With HSE06, we obtain for tetragonal Nb₃P₂ (P4/mbm) an energy of formation of -0.90 eV/atom.
Calculations on tetragonal ordered HgGe₀.₅Sn₀.₅Bi₂ (I-4) with HSE06 yield an energy of formation of 0.13 eV/atom.
Calculations on trigonal SnZrHfTe₆ (P3m1) with LDA yield an energy of formation of -0.59 eV/atom.
Calculations on tetragonal AuRhNb (I4mm) with AM05 (remark: doubtful: it includes the strain energy of another functional's geometry) yield an energy of formation of -0.32 eV/atom.
Calculations on MgHg3SeTe3 (R3m) with vdW-DF3-opt1 yield an energy of formation of -0.28 eV/atom.
With RPA@r2SCAN, we obtain for TiV5 (C2/m) an energy of formation of 0.04 eV/atom.
Calculations on hexagonal Al₃CuHf₃Si₂ (P-62m) with TPSS yield an energy of formation of -0.56 eV/atom.
Calculations on rhombohedral SnLiP (R-3m) with HSE06 (remark: doubtful: it includes the strain energy of another functional's geometry) yield an energy of formation of -0.36 eV/atom.
With r2SCAN, we obtain for tetragonal AgSbSn₂ (P4/mmm) an energy of formation of 0.25 eV/atom.
Calculations on monoclinic SnCdMg₂Te₄ (P2/m) with SCAN yield an energy of formation of -0.56 eV/atom.
With HSE06, we obtain for cubic InY₃N (Pm-3m) (remark: doubtful: it includes the strain energy of another functional's geometry) an energy of formation of -1.16 eV/atom.
Calculations on orthorhombic CdHg₂Te₃ (Imm2) with mBEEF yield an energy of formation of -0.35 eV/atom.
With MS2, we obtain for orthorhombic ordered W₀.₂₅Mo₀.₇₅N (Pmm2) (remark: doubtful: it includes the strain energy of another functional's geometry) an energy of formation of -0.27 eV/atom.
Calculations on orthorhombic AuCs₂Cl (Cmcm) with SCAN+rVV10 (remark: doubtful: it includes the strain energy of another functional's geometry) yield an energy of formation of -1.33 eV/atom.
With PBEsol, we obtain for trigonal ZnCd₅STe₅ (P3m1) an energy of formation of -0.39 eV/atom.
Calculations on Sc2O2IBr (C2/m) with vdW-DF2 yield an energy of formation of -3.01 eV/atom.
With LDA, we obtain for cubic NiScAs (F-43m) an energy of formation of -1.10 eV/atom.
Calculations on Cu2Al3 (P-3m1) with r2SCAN-L yield an energy of formation of -0.18 eV/atom.
Calculations on tetragonal Co₂IrTi₃ (P4/mmm) with PBEsol yield an energy of formation of -0.55 eV/atom.
Calculations on rhombohedral AlSe (R-3m) with r2SCAN (remark: doubtful: it includes the strain energy of another functional's geometry) yield an energy of formation of -0.83 eV/atom.
Calculations on BeHg3Se2Te2 (Pmm2) with r2SCAN+rVV10 yield an energy of formation of -0.25 eV/atom.
Calculations on rhombohedral ordered Mg₀.₇₅Cd₀.₂₅Se₀.₅Te₀.₅ (R3m) with PET-MAD-S 1.6 (machine-learned potential) yield an energy of formation of -1.09 eV/atom.
With LDA, we obtain for tetragonal Zn₄AgInSc₆ (I4/mmm) (remark: doubtful: it includes the strain energy of another functional's geometry) an energy of formation of -0.41 eV/atom.
Calculations on Hf4C3N (Cmmm) with LDA yield an energy of formation of -1.38 eV/atom.
With mBEEF, we obtain for rhombohedral Ag₂LaMg (R-3m) an energy of formation of -0.36 eV/atom.
With PET-OMat-S (machine-learned potential), we obtain for Mn2Pt3 (I4/mmm) (remark: not the ground state) an energy of formation of -0.35 eV/atom.
Calculations on tetragonal Zr₂SrCa₂O₇ (I4/mmm) with r2SCAN+D3(BJ) yield an energy of formation of -3.47 eV/atom.
Calculations on rhombohedral Ru₃WC₄ (R3m) with PBEsol yield an energy of formation of 0.51 eV/atom.
Calculations on tetragonal Ca₄GeS₅ (I4) with PBEsol yield an energy of formation of -1.82 eV/atom.
With PET-OMat-S (machine-learned potential), we obtain for hexagonal AlLiS₂ (P6₃/mmc) an energy of formation of -1.06 eV/atom.
Calculations on monoclinic VNbMg₄As₆ (Cm) with PBEsol (remark: doubtful: it relaxed to a cell whose proportions differ from the given one's by over 8%) yield an energy of formation of -0.26 eV/atom.
With LDA, we obtain for Ti6Mn4FeRu (I4/mmm) (remark: doubtful: it includes the strain energy of another functional's geometry) an energy of formation of -0.41 eV/atom.